formula; system; functional; remark; longest C-O bond length in the molecule [Å]; largest displacement of an atom of the sheet [Å]; net spin moment [μB]
one CO2 molecule on free-standing monolayer h-BN with a six-atom hole (one ring) whose 6 rim atoms each carry one H; chemisorbed; r²SCAN+rVV10; "bonds of the sheet break open; the molecule pulls one of the sheet's atoms from its place; one such state, which may not be the lowest"; 1.353; 2.83; 0.00